{"formula": "atomic O on acac-precovered Ru(0001) (2.5 acac/nm²)", "case": "1.59 nm² cell, acac: acetylacetonate", "xc": "rev-vdW-DF2", "net Bader charge on the adsorbate [e]": -0.89, "work function change on adsorption [eV]": -0.02, "highest harmonic wavenumber of the adsorbate [cm-1]": 463}